DFT results

- monoclinic BiFO4S (space group C2/m, #12): r2SCAN meta-GGA isochoric specific heat at 298 K 0.381 J/(g K)